| Compound | Symmetry | Functional | 300 K lattice thermal conductivity (LTC) along a from the Peierls–Boltzmann equation using HSE06 [W/(m·K)] | Phononic thermal conductivity κph parallel to the crystallographic b axis at 300 K from the BTE at the HSE06 level [W/(m·K)] | Phonon thermal conductivity along c at 300 K from Boltzmann transport calculations with the HSE06 hybrid functional [W/(m·K)] | Cutoff MFP giving half of the total lattice thermal conductivity at 300 K by the BTE with the HSE06 hybrid functional [nm] | Average isotopically pure lattice thermal conductivity at 300 K (BTE, HSE06) [W/(m·K)] | 4ph share of the total scattering rate of heat-carrying phonons at 300 K (HSE06 phonon BTE) [%] |
|---|---|---|---|---|---|---|---|---|
| La6WO12 | R-3 | hybrid DFT (HSE06) | 2.82 | 2.82 | 3.35 | 24.1 | 3.00 | 7.0 |